Formula & Space group & Theory & Rigidity modulus [GPa] & Young's modulus E [GPa] & experiment \\
\hline
Ca2CuSb & Fm-3m & r2SCAN+rVV10 & 29.2 & 72.2 & - \\
tetragonal Cs$_{2}$MgTe$_{2}$ & P$\bar{4}$m2, no. 115 & r2SCAN+rVV10 & 10 & 25 & - \\
cubic Sr$_{2}$AuBi & Fm$\bar{3}$m, no. 225 & r2SCAN+rVV10 & 24 & 59 & - \\
monoclinic Mg$_{6}$Mo$_{2}$O$_{9}$ & C2/m, no. 12 & r2SCAN+U & 112 & 272 & - \\
orthorhombic Ti$_{3}$Cr$_{2}$PdGe$_{3}$ & Amm2, no. 38 & r2SCAN meta-GGA & 67 & 170 & - \\
AlB2-type ZrB$_{2}$ & - & r2SCAN meta-GGA & 237.5 & 538 & shear modulus = 225 GPa (298 K, common value for TiB2, ZrB2 and HfB2), Young's modulus = 450 GPa (ceramic) \\
tetragonal Ag$_{3}$Cl$_{2}$F & I4/mmm, no. 139 & r2SCAN meta-GGA & 5 & 13 & - \\
orthorhombic BeMnFeO$_{4}$ & Pnma, no. 62 & r2SCAN+U & 93 & 240 & - \\